First-principles data

formula & symmetry & case & method & result \\
\hline
rhombohedral thallium bismuth telluride (0001) & R-3m & another cut of the same face & r²SCAN & surface energy σ 0.3 J m⁻² \\
10^16.7 cm⁻³ Mg-doped GaAs from growth at 520 °C and anion share 0.6 & - & - & HSE (33% exact exchange) defect energies in mass action & log10 p (cm^-3) 16.69; chemical-potential supersaturation -0.328 eV \\